{"formula": "Si(111):F with a single F on every topmost Si atom", "case": "surface Si atom (bonded to 3 Si, and to Cl of the adsorbate; 1.6 Å below the adsorbate-free surface's top heavy atom) beside reacted BCl3 (split into BCl2F (with F from the slab, with no bond to the surface) and Cl (on Si)), coverage 0.87 per nm²", "xc": "r2SCAN+rVV10", "remark": "an idealized termination; other products may be lower", "minimum Si–Si bond length [angstrom]": 2.34, "Si-Si bond length (max) [angstrom]": 2.35, "d(Si–Cl_ads) [angstrom]": 2.06}